Computed values

At the HSE06 level, wurtzite-structure AlN with 41.7% of its cation sites occupied by In (zero stress, single Al28In20N48 SQS, monodomain state) (remark: not checked against measurements) shows an elastic constant C11 of 314 GPa, an elastic constant C12 of 126 GPa, an elastic constant C13 of 103 GPa, an elastic constant C33 of 322 GPa and an elastic constant C44 of 85 GPa.